[PBEsol] C3 Nb1 Ta2 W1 in R3m, No. 160: formation enthalpy = -0.48 eV per atom
[r²SCAN-L] Ag2 Ca2 Cl1 I1 Te2 in C2/m, No. 12 (remark: doubtful: it includes the strain energy of another functional's geometry): formation enthalpy = -1.32 eV per atom
[LDA] Cl5 Cs2 Ni1 in I4mm, No. 107: formation enthalpy = -1.50 eV per atom
[vdW-DF3-opt2] Sr4Mg3Al in P4/mmm (remark: doubtful: it includes the strain energy of another functional's geometry): formation enthalpy = -0.11 eV per atom